Computed values

With ωB97X-D3(BJ), we obtain for the reactant complex of the gas-phase protolysis MoCp2Cl2 + HI → MoCp2ClI + HCl (multiplicity = 1) a S_rel (298 K, 1 bar, separated reactants as zero) of -148.6 J/(mol K) and a Hirshfeld charge of the first reactant fragment of 0.09 e.
With DFT (LDA), we obtain for N-doped antipolar Pbca Hf0.5Zr0.5O2 (3.12% of anion sites) with charge-compensating vacancies on 1.56% of the O sites (in-plane cell vectors of the polar phase's (001) plane scaled by 0% biaxial strain, own orientation of lowest energy, one special quasi-random Hf16Zr16O61N2 cell) (remark: not checked against measurements) a smallest pseudocubic lattice constant of 4.999 Å, an intermediate edge length of the pseudocubic cell of 5.026 Å and a longest pseudocubic lattice constant of 5.194 Å.
Calculations on an H atom (neighbours In at 1.86 Å (which has 5 O), Zn at 2.14 Å (4 O); nearest O at 2.62 and 2.85 Å) at an O vacancy holding one H (charge +1; as H on metal; the missing O was bonded to 2 In and 2 Zn; nearest metals Zn at 2.2 Å, Zn at 2.3 Å, In at 2.3 Å, In at 2.6 Å and In at 3.0 Å) in amorphous In-Zn mixed oxide with a molar In-to-Zn ratio of 2:1 with HSE06 on r2SCAN geometries (remark: such values missed their lab check, which had only other elements; a learned potential made the glass) yield a C_Q (e²qQ/h) of ²H of 0.041 MHz and a ηQ of 0.07.
Calculations on a vanadium dopant on a niobium site in Nb4N3 (I4/mmm) (lowest of the nonequivalent sites, elemental-reference or zero-vacancy-energy bounds for the rich limits, equilibrium with other compounds disregarded) with optB86b-vdW on r2SCAN geometries (remark: not checked against measurements) yield a dissolution energy of V from bulk V (Nb-rich) of 0.27 eV and a dissolution energy of V from bulk V (N-rich) of -1.75 eV.
With DFT-r2SCAN, we obtain for Nb on Ru's site in Ru2Al3 (I4/mmm) (remark: not checked against measurements) a Nb impurity formation energy, referenced to bulk Nb and bulk Ru of 1.80 eV.
Calculations on a cobalt dopant on a bismuth site (Co_Bi) in BiSbTe3 (P2/m) (ordered alloy) with r2SCAN+rVV10 with HSE06 band edges (remark: an unsure finite-size correction; spin-orbit coupling matters here, and is left out; less sure for a partly filled d or f shell; a charge may not be stable; this method missed its lab check) yield an E(-2/-1) - E_VBM of 0.41 eV and an E_CBM - E(-2/-1) of 0.19 eV.
Calculations on the band of the scissor of CH2 bonded to C and Mo (one mode per cell) at the reacting site after the step O-MoCl4* + BEt3 → O-MoEtCl3* + BEt2Cl (earlier: MoCl5 binds at O-H and loses Cl as HCl) on α-cristobalite SiO2(101) with a single-silanol density of 4.9 nm⁻² (lateral cell size 1.6 nm²) with r2SCAN+rVV10 (remark: such values missed their lab check in r2SCAN+rVV10; the product may have lower forms) yield a harm. freq. of 1444 cm-1.
With DD-PBE0 on HSE06 geometries, we obtain for the scandium-fluorine pair (Sc_Hf–F_O) in ordered Hf0.5Zr0.5O2 (Pc) (polar orthorhombic phase, alternating Hf/Zr (001) layers, charge state +1, S = 1/2, O site coordinated by 2 Hf and 1 Zr (average distance 2.11 Å), approximately C1 symmetry) (remark: a lower, rearranged state exists) a total net spin on fluorine atoms of 0.00 electrons, a total net spin on hafnium atoms of -0.01 electrons, a total net spin on oxygen atoms of 1.04 electrons, a total net spin on scandium atoms of -0.01 electrons and a total net spin on zirconium atoms of -0.03 electrons.
Calculations on the band of the antisymmetric deformation of CH3 bonded to N (2 modes per cell) at the reacting site after the step NMe2* → NMe* + CH3* (earlier: NMe2 is adsorbed alone) on bare Ru(0001) (1.0 nm² cell) with DFT-PBEsol (remark: not checked against measurements; the product may have lower forms) yield an infrared intensity per cell for polarization perpendicular to the surface of 0.0 km/mol.
With RPBE on rescaled PBEsol geometries, we obtain for an unsupported (0001) film with a thickness of 2.38 nm, made of cobalt (Co) (P63/mmc) (12-atomic-layer-thick film) a maximum atomic magnetic moment of 1.76 μB, a minimum local magnetic moment (negative if antiparallel to the largest) of 1.66 μB and a net magnetic moment per 12-atom cell (sum of atomic moments) of 20.20 μB.
Calculations on one triplet O2 molecule in amorphous GeS2 (at one cell's lowest site, centred 3.1 Å from the nearest atom of the undisturbed glass, closest contact O to S 3.09 Å) with rev-vdW-DF2 on r2SCAN+rVV10 geometries (remark: not checked against measurements; a learned potential made the glass; the search can miss sites where the gas takes an electron or reacts) yield an incorporation energy E_inc (free-gas reference, negative means bound) of -0.14 eV.
Calculations on the reaction Hf(Me2amd)* + 3 F* → Hf vacancy + HfF3(Me2amd)(g) (Me2amd = N,N'-dimethylacetamidinate) at a top Hf atom (originally bonded to 6 F) on HfF4(-111) (lateral cell area of 1.78 nm²) with HSE06-D3(BJ)//r2SCAN+rVV10 (remark: not checked against measurements) yield an E_des of the etch product of 3.57 eV.
Calculations on the etch step (*Ge)3GeH + H(g) → (*Ge)2GeH2 + *Ge• (H• breaking the Ge-Ge back bond) on Ge(111), with one H on each top Ge atom (1.25 nm² cell) with rev-vdW-DF2//r2SCAN+rVV10 (remark: not checked against measurements) yield a reaction energy ΔEr (product relative to isolated reactants) of -0.98 eV.
Calculations on the molybdenum-chlorine pair (Mo_W–Cl_S) in 2H-tungsten disulfide (2H polytype, at the measured lattice, charge +1, atom: Mo with 5 S at 2.39 to 2.40 Å and 1 Cl at 2.46 Å, part of the defect) with PBEsol ΔSCF on r2SCAN geometries (remark: such values missed their lab check, which had only other elements) yield a Mo 3d binding energy minus that of molybdenum substituting for tungsten in charge state 0 of 0.62 eV.
Calculations on AlH3(N(CH3)3) adsorbed on Al-terminated γ-TiAl(110) precovered with 6.6 I per nm² (simulation cell of 1.37 nm² in the surface plane) with rev-vdW-DF2 (remark: this method missed its lab check on clean surfaces; the layer rearranges into a higher form than its reference, and a lower one may exist; it may split as it lands; may include a further rebuilding of the surface) yield a ΔE_ads (negative for stable adsorption) of -1.00 eV.
Calculations on an Mo atom inserted into amorphous As2Se3 (charge +4, Fermi level at the gap centre, ⟨lowest-energy site⟩ averaged over the simulation cells) with DFT-r2SCAN (remark: not checked against measurements; a learned potential made the glass; the guest binds to a flaw of the glass in some cells) yield a solution energy with respect to elemental bulk Mo of 2.48 eV and a solution energy relative to a free Mo atom of -3.13 eV.
Calculations on the beryllium-aluminum pair (Be_Ga–Al_Ga) in monoclinic gallium oxide (charge 0, spin 1/2, on the Ga site with 4 O at a mean 1.84 Å and the Ga site with 6 O at a mean 2.00 Å, about C1 symmetry, nucleus: Ga with 6 O at 1.92 to 2.08 Å, 2.08 Å from the atom with the most spin, the higher in isotropic coupling's size of 2 such) with DFT-HSE06 (remark: the isotropic part lacks core polarization) yield a ⁶⁹Ga principal hyperfine coupling constant (smallest in magnitude) of -51.5 MHz, a middle principal value of A(⁶⁹Ga) by magnitude of -51.8 MHz and a largest-magnitude principal value of the ⁶⁹Ga hyperfine tensor of -54.4 MHz.
Calculations on a Hf atom (bonded to 6 O at 2.03 to 2.15 Å; 2.3 Å from the defect's centre; 6.2 Å into the monoclinic HfO2 from the other interface) at an O vacancy (charge +2; 5.9 Å into the monoclinic HfO2 from the interface) in a stack of monoclinic HfO2(001) on amorphous SiO2 with r2SCAN ΔSCF on HSE06 geometries (remark: atoms' shifts narrowly missed their lab check; one small model of the interface; the frozen core made Hf's shifts 21% too large in test molecules) yield a Hf 4f core-level shift relative to the mean binding energy inside the defect-free monoclinic HfO2 of 0.48 eV.
Calculations on the reaction Mo(NH3)Cp2* → Mo(NH2)Cp2* + H* on Mo/N-terminated β-Mo2N(001) with rev-vdW-DF2 (remark: this method missed its lab check; an adsorbate's ring lies on the surface, and has nearly left its metal) yield an energy barrier for the surface reaction from the adsorbed initial state of 0.72 eV.
With harmonic transition-state theory on RPBE//rev-vdW-DF2, we obtain for the reaction Si3H8* → SiH3SiH2* + SiH3* on Si-terminated NbSi2(10-12) precovered with 7.8 CH3O per nm² (1.53 nm² cell) (remark: the surface itself rearranges; only an estimate, as no saddle converged) a common logarithm of the reaction probability per surface collision from the gas phase at 300 °C, layer blocking not included of -29.8.
With optB88-vdW on rev-vdW-DF2 geometries, we obtain for an ordered monolayer of the phosphonic acid C7H9O3P (R-PO(OH)2 → RPO3H* + H*, R = benzyl, H* on a surface anion) on bare AlN(10-10) (3.24 molecules per nm², 1 per cell) (remark: this kind of calculation missed its lab check; such changes were mostly too negative; protons moved, so the layer isn't quite the equation's product) a work function change upon coating (vacuum level shift, no band bending) of 0.95 eV.
With DFT-r2SCAN, we obtain for the 10 O atoms (those within 4 Å of the defect) at interstitial H (charge -1; as H on metal; nearest metals Zn at 1.6 Å, In at 1.8 Å, Zn at 2.3 Å, Zn at 3.3 Å and In at 3.4 Å) in amorphous In-Zn mixed oxide with a molar In-to-Zn ratio of 1:2 (remark: not checked against measurements; a learned potential made the glass; usually not the lowest form at this charge; without the cell's charged background, about 0.2 eV higher per unit of positive charge) an initial-state ⟨EB(defect) − EB(no defect)⟩ for the O 1s level of the same atoms of -0.11 eV.
Calculations on silicon diffusion via vacancies in tantalum nitride (TaN) (P-62m) (substituting for Ta, as a complex with a vacant Ta site) with DFT-r2SCAN yield a q_Bader(Si) at the transition state of 1.73 e, a m_Si at the TS of 0 μB, a V_rel (saddle point) of -7.9 Å3 and a minimum Si-N distance at the transition state of 1.91 Å.
Calculations on an O atom (neighbours Ga at 1.84 Å (which has 4 O), Ga at 2.17 Å (5 O), In at 2.19 Å (7 O), In at 2.34 Å (5 O)) in amorphous In-Ga mixed oxide with a molar In-to-Ga ratio of 1:2 (defect-free, quenched sample 4, rearranged to a lower-energy structure, broadened by 1 eV, energy axis aligned to the experimental ZnO peak) with r2SCAN with half a core hole (remark: not checked against measurements; a learned potential made the glass) yield an O K-edge absorption intensity at the top of peak 1 of 2 (as a cross section) of 1.03 Mb and an oxygen K-edge photoabsorption cross section at peak 2 of 2 of 0.98 Mb.